crystal & symmetry & system & theory & remark & result \\
\hline
gamma-trititanium pentoxide & - & point defect Pt(Ti) (site 2 of 2), substituted fraction x = 1/12 & r2SCAN & - & lattice constant a 10.24 Å; lattice constant b 5.055 Å; lattice constant c 7.081 Å; mean distance from the doped site to its 6 nearest neighbours 2.320 Å; change in volume per atom 0.280 % \\
Pd₃Cu₂ & C2/m, monoclinic & - & PBEsol & - & lattice constant a 4.647 Å; lattice constant b 2.689 Å; lattice constant c 10.84 Å; density 11.06 g/cm³; mean distance to the nearest neighbour 2.569 Å; mean distance from Pd to its 12 nearest neighbours 2.703 Å \\
A15 Mo₃Sn & Pm-3n, cubic & point defect Ga(Mo), substituted fraction x = 1/24 & r2SCAN & - & lattice constant a 5.097 Å; mean distance from the doped site to its 14 nearest neighbours 2.974 Å; change in volume per atom 0.220 % \\
ZrSn3S4Se4 & C2/m & As substituting for S (next to 3 Sn), 1 in 8 & r2SCAN & - & lattice constant a 13.25 Å; lattice constant b 7.521 Å; lattice constant c 7.738 Å; mean distance from the doped site to its 3 nearest neighbours 2.701 Å; change in volume per atom 0.841 % \\
vysotskite (palladium sulfide) & - & point defect In(Pd) (site 2 of 3), substituted fraction x = 1/16 & r2SCAN & - & lattice constant a 6.557 Å; lattice constant c 6.614 Å; mean distance from the doped site to its 4 nearest neighbours 2.581 Å; change in volume per atom 2.251 % \\
La₆P₅S & C2/m, monoclinic & - & r2SCAN & - & lattice constant a 7.396 Å; lattice constant b 12.81 Å; lattice constant c 7.398 Å \\
Rb₄Au₂SbBi & Amm2, orthorhombic & - & r2SCAN & - & lattice constant a 7.026 Å; lattice constant b 11.10 Å; lattice constant c 7.982 Å \\
Cs2LiSb & Cmcm & Se substituting for Sb, 1 in 8 & r2SCAN & - & lattice constant a 11.69 Å; lattice constant b 8.817 Å; lattice constant c 6.700 Å; mean distance from the doped site to its 2 nearest neighbours 2.491 Å; change in volume per atom -1.817 % \\
LaRu₂Ga₃ & P6/mmm, hexagonal & - & r2SCAN & - & lattice constant a 5.518 Å; lattice constant c 4.064 Å \\
GeSiCSn & I212121 & Sb substituting for Sn, 1 in 8 & r2SCAN & - & lattice constant a 5.143 Å; lattice constant b 5.373 Å; lattice constant c 10.41 Å; mean distance from the doped site to its 2 nearest neighbours 2.327 Å; change in volume per atom 0.286 % \\
NaLiFe₂P₂ & P4mm, tetragonal & point defect Se(P) (site 2 of 2), substituted fraction x = 1/8 & r2SCAN & - & lattice constant a 3.731 Å; lattice constant c 6.432 Å; mean distance from the doped site to its 4 nearest neighbours 2.312 Å; change in volume per atom 0.636 % \\
Ru7Ni3 & P-6m2 & Pt substituting for Ru (site 4 of 4), 14.3% Pt & PBEsol & - & lattice constant a 2.670 Å; lattice constant c 20.76 Å; mean distance from the doped site to its 12 nearest neighbours 2.717 Å; change in volume per atom 1.572 % \\
NiBiTe & P3m1, trigonal & - & r2SCAN & - & lattice constant a 3.936 Å; lattice constant c 5.420 Å; density 9.028 g/cm³; mean distance to the nearest neighbour 2.585 Å; shortest distance between two atoms 2.542 Å \\
Y₂Pt & Pnma, orthorhombic & - & r2SCAN & - & lattice constant a 7.151 Å; lattice constant b 4.792 Å; lattice constant c 8.816 Å \\
MnPtNi₂ & P4/mmm, tetragonal & - & r2SCAN & - & lattice constant a 3.698 Å; lattice constant c 3.681 Å \\
orthorhombic perovskite potassium manganese fluoride & Pnma, orthorhombic & point defect Ni(Mn), substituted fraction x = 1/8 & HSE06 & not the ground state & lattice constant a 5.908 Å; lattice constant b 8.389 Å; lattice constant c 5.919 Å; mean distance from the doped site to its 6 nearest neighbours 2.030 Å; change in volume per atom -1.372 % \\